Simulation summary

antipolar orthorhombic (Pbca) ZrO2 with Ag on 6.25% of the cation sites and compensating vacancies on 4.69% of the O sites, stress-free, one quasi-random Zr30Ag2O61 cell / PBEsol (remark: not checked against measurements) / energy difference from the monoclinic phase, E − E_monoclinic: 38.4 meV per formula unit